{"formula": "amorphous SiO2 with one OH group per six Si atoms (Si36O75H6 model)", "case": "reaction Si-OH + H2S → Si-SH + H2O of one molecule with one Si-OH bond, one 1.62 Å bond screened for low product energy, nearest neighbours 4 O for the attacked Si and 1 H plus 1 Si for the leaving O, whose bond angle is 118°", "xc": "r2SCAN+rVV10", "remark": "not checked against measurements; the glass is a bond-switching model", "energy of the molecule beside the bond before it reacts (relative to the free gas and the empty glass) [eV]": -0.65}
{"formula": "silicon-rich amorphous SiN:H containing 13 at.% hydrogen (modeled as Si52N56H16)", "case": "reaction Si-H + H2 → Si-H + H2 of one molecule with one Si-H bond, representative Si–H bond (1.49 Å) at an Si with 1 H, 1 N and 2 Si neighbours, the leaving H having 1 Si neighbours", "xc": "rev-vdW-DF2 on r2SCAN+rVV10 geometries", "remark": "not checked against measurements; the glass is a bond-switching model", "energy of the molecule beside the bond before it reacts (relative to the free gas and the empty glass) [eV]": 0.46}
{"formula": "a-As2Se3", "case": "reaction As-As + HF → As-F + H-As of one molecule with one As-As bond, at a representative 2.52 Å bond whose attacked As binds 2 Se and 1 As and whose leaving As binds 2 Se and 1 As at 93° and 106° to the bond", "xc": "r2SCAN+rVV10", "remark": "not checked against measurements; a learned potential made the glass", "energy of the molecule beside the bond before it reacts (relative to the free gas and the empty glass) [eV]": -0.09}